Simulation summary

HSE06 run on Cr2Ti6O15 (chromium titanium oxide) (P-1) finished: max abs(m) in Cr atomic spheres = 2.40 μ_B
HSE06 run on FrRa2Cr2F11 (francium radium chromium fluoride) (I4/mmm) finished: max abs(m) in Cr atomic spheres = 2.42 μ_B
HSE06 run on Mn3Fe2W(PO4)6 (P1) finished: max abs(m) in Mn atomic spheres = 4.18 μ_B, max abs(m) in Fe atomic spheres = 4.12 μ_B
HSE06 run on NaAg2AlF8 (sodium silver aluminum fluoride) (C2/m) finished: max abs(m) in Ag atomic spheres = 0.61 μ_B, max abs(m) in F atomic spheres = 0.14 μ_B
HSE06 run on Na6TiI8 (sodium titanium iodide) (R-3m) finished: max abs(m) in Ti atomic spheres = 1.73 μ_B
HSE06 run on Mn3O(SeO3)3 (C2/m) finished: max abs(m) in Mn atomic spheres = 4.19 μ_B
HSE06 run on RhGeRuO6 (P4_2nm) finished: max abs(m) in Ru atomic spheres = 1.08 μ_B, max abs(m) in Rh atomic spheres = 0.48 μ_B
HSE06 run on Li4Cr3Sn2V3O16 (P1) finished: max abs(m) in Cr atomic spheres = 2.45 μ_B, max abs(m) in V atomic spheres = 1.47 μ_B
HSE06 run on Ba2YMn2F11 (barium yttrium manganese fluoride) (P3_2) finished: max abs(m) in Mn atomic spheres = 4.19 μ_B
HSE06 run on CoTi4(PO4)6 (R-3) finished: max abs(m) in Co atomic spheres = 2.70 μ_B
HSE06 run on TmNiO3 (Pnma) (remark: 4f moments left out) finished: max abs(m) in Ni atomic spheres = 1.02 μ_B
HSE06 run on CoMnAlO4 (P4122) finished: max abs(m) in Mn atomic spheres = 3.35 μ_B, max abs(m) in Co atomic spheres = 2.51 μ_B
HSE06 run on Mn(PO4)F (P-1) finished: max abs(m) in Mn atomic spheres = 2.58 μ_B
HSE06 run on C20H32Cl2CuN4O12 (P-1) finished: max abs(m) in Cu atomic spheres = 0.81 μ_B
HSE06 run on Ag3PbBr2F6 (C2/m) finished: max abs(m) in Ag atomic spheres = 0.33 μ_B, max abs(m) in Br atomic spheres = 0.14 μ_B
HSE06 run on TlAgMnCl6 (thallium silver manganese chloride) (P312) finished: max abs(m) in Mn atomic spheres = 4.49 μ_B